Relaxed structures from a DFT study of the aqueous cleavage of the Sc-N bond of ScCl2(H2O)-NHSc(OH)2(H2O) (a cluster model of ScN) by acid hydrolysis with H3O⁺; 3 further explicit waters, hydrolysis

They can include metastable forms and fragments. Learned potentials proposed many of the starting structures.

The reactants' complex (2 Cl, 16 H, 1 N, 8 O and 2 Sc atoms, charge +1, singlet), relaxed in B3LYP-D4 in a continuum of water:
29
pbc="F F F"
O -0.79 1.076 1.691
Sc 1.058 1.411 0.958
O 2.328 2.668 1.721
O 0.192 2.905 -0.408
N 1.383 0.094 -0.749
Sc 0.108 -1.651 -0.969
O -1.189 -1.306 0.749
Cl 0.923 -2.341 -3.151
Cl 1.656 -2.933 0.493
O -1.293 -3.395 -1.143
O 1.961 -0.23 2.137
O -2.225 1.692 -0.489
O -1.367 -0.367 -1.923
H -1.096 -0.41 1.215
H 3.201 2.505 2.101
H 0.663 3.201 -1.202
H -0.73 2.677 -0.678
H 2.359 -0.221 -0.743
H -1.234 -1.983 1.442
H -1.07 1.256 2.599
H -1.202 -0.044 -2.822
H -1.799 -3.701 -0.372
H -1.076 -4.188 -1.659
H 2.862 -0.105 2.474
H 1.933 -1.135 1.751
H -3.147 1.987 -0.447
H -1.933 1.485 0.438
H -1.757 0.401 -1.41
H 1.28 0.652 -1.602

The products' complex (2 Cl, 16 H, 1 N, 8 O and 2 Sc atoms, charge +1, singlet), relaxed in B3LYP-D4 in a continuum of water:
29
pbc="F F F"
O 0.779 1.134 1.92
Sc 1.029 -1.019 1.603
O 1.418 -0.899 -0.343
O -1.135 -0.818 1.788
N 0.553 -3.248 1.606
Sc -1.243 1.642 -1.384
O -0.805 1.534 -3.602
Cl -1.03 4.079 -1.417
Cl -3.588 1.424 -2.032
O -1.47 1.482 0.617
O 2.6 -1.218 2.682
O 0.959 1.531 -1.284
O -0.965 -0.554 -1.488
H -1.745 -1.527 1.534
H 2.116 -1.399 -0.792
H 1.43 2.24 -0.82
H -2.087 2.075 1.071
H -0.188 -3.511 0.949
H -1.414 1.943 -4.237
H 1.529 1.709 1.702
H -1.083 -0.973 -2.355
H -1.45 0.028 1.33
H -0.083 -0.863 -1.135
H 0.089 1.781 -3.892
H 2.872 -1.324 3.602
H -0.021 1.475 1.415
H 1.294 0.662 -0.91
H 0.26 -3.59 2.527
H 1.379 -3.796 1.347

The products' complex (2 Cl, 16 H, 1 N, 8 O and 2 Sc atoms, charge +1, singlet), relaxed in B3LYP-D4 in a continuum of water:
29
pbc="F F F"
O 1.219 0.852 1.331
Sc 0.617 -1.074 1.374
O 0.971 -1.561 -0.509
O -1.344 -0.674 1.436
N 0.147 -3.21 2.137
Sc -1.149 1.823 -1.811
O 0.055 2.364 -3.585
Cl -1.7 4.149 -1.299
Cl -2.999 1.402 -3.353
O -2.094 1.244 -0.008
O 2.171 -1.324 2.913
O 0.772 1.95 -0.884
O -0.628 -0.259 -2.041
H -2.023 -1.359 1.514
H 1.86 -1.647 -0.883
H 2.462 -2.122 3.383
H -2.48 1.915 0.575
H -0.59 -3.641 1.572
H -0.284 2.247 -4.487
H 0.963 1.535 0.057
H -1.299 -0.89 -2.34
H -1.805 0.437 0.589
H 0.031 -0.776 -1.452
H 0.999 2.138 -3.612
H 2.845 -0.643 3.067
H 1.2 1.456 2.087
H 1.322 2.742 -0.976
H -0.187 -3.227 3.106
H 0.949 -3.846 2.099

The reactants' complex (2 Cl, 16 H, 1 N, 8 O and 2 Sc atoms, charge +1, singlet), relaxed in B3LYP-D4 in a continuum of water:
29
pbc="F F F"
O -0.291 0.021 2.21
Sc 0.485 1.158 0.753
O 2.575 1.061 1.601
O -1.226 1.598 -0.179
N 1.036 -0.569 -0.491
Sc -0.446 -2.009 -1.148
O -1.089 -2.044 0.931
Cl -0.027 -1.698 -3.551
Cl 0.927 -4.02 -0.876
O 1.519 2.595 -0.652
O -2.187 -3.4 -1.451
O 0.464 2.967 2.101
O -2.034 -0.515 -1.358
H -0.816 -1.248 1.518
H 2.921 1.824 2.091
H -1.404 2.417 -0.663
H -0.31 3.094 2.674
H 1.743 -1.094 0.035
H -2.019 -2.243 1.118
H 0.195 -0.213 3.013
H -2.3 -0.307 -2.267
H 1.159 2.722 -1.544
H 2.483 2.56 -0.753
H -2.064 -4.306 -1.775
H -3.003 -3.071 -1.86
H 3.312 0.733 1.061
H 0.649 3.835 1.706
H -1.779 0.38 -0.918
H 1.526 -0.23 -1.325
